## SnBiSbTe4, sheet
PBE results
electron affinity (EA): 4.35 eV

## Ga5 In1 P6 (P1), neutral phosphorus-site vacancy (site 3 of 6), 24-site supercell
HSE06 results
remark: doubtful
total spin moment per cell: 0.000 μ_B
largest local spin magnetic moment μ_spin: 0.000 μ_B